HgZn2Cl6 (C222) was studied in r²SCAN+rVV10, where its formation energy from the elements equals -1.20 eV/atom.
Within r²SCAN+U, CuCr2O4 (I41/amd) is found to have a formation energy from the elements of -1.92 eV/atom. In experiments on it, the formation enthalpy is -1293 kJ/mol (298 K).
Tl3CrBrCl4 (P4/mbm) was studied in r²SCAN+U+rVV10, where its V/N equals 28.8 Å³ per atom.
Within DFT (r2SCAN), hexagonal Gd2Ta3N5 (P6_3/mmc) is found to have a magnetic moment of 1.40 Bohr magnetons per atom.
Within DFT (r2SCAN), rhombohedral NaYTe2 (R-3m) is found to have a V/N of 31.8 Å³ per atom.
Within r²SCAN+U, rhombohedral KMoO2 (R-3m) is found to have a magnetic moment of 0.00 Bohr magnetons per atom.
HgBe2O3 (Cmmm) was studied in DFT (r2SCAN), where its formation energy from the elements equals -1.96 eV/atom.
Within DFT (PBE), hexagonal ScMnSi (P-62m) is found to have a magnetic moment of 0.69 Bohr magnetons per atom.
monoclinic H2Cl2O5 (P2_1/m) was studied in r²SCAN+D4, where its magnetic moment equals 0.00 Bohr magnetons per atom.
Within DFT (PBE), CsAg (Pm-3m) is found to have a mass density of 4.29 g/cc, a cohesive energy E_c of 1.56 eV/atom and an electronic density of states at the Fermi level N(E_F) of 0.04 per eV per atom.
cubic VSiF6 (Fm-3m) was studied in DFT (r2SCAN), where its mass density equals 3.02 g/cc, its energy relative to competing phases equals 25 meV atom⁻¹ and its cohesive energy E_c equals 5.10 eV/atom.
orthorhombic TlFeBr3 (Amm2) was studied in DFT (PBE), where its magnetic moment equals 0.00 Bohr magnetons per atom.